DFT results

crystal & symmetry & method & E$_{form}$ [eV/atom] \\
\hline
InGeSe3 & R-3 & r2SCAN+rVV10 & -0.52 \\